amorphous InGaZnO4 of low density (5.53 g/cm³), In atom (bonded to 5 O at 2.09 to 2.21 Å), defect-free, quenched sample 7
functional: r²SCAN with semicore states
remark: such values missed their lab check, which had only other elements; a learned potential made the glass
indium-115 quadrupolar coupling C_Q: 142 MHz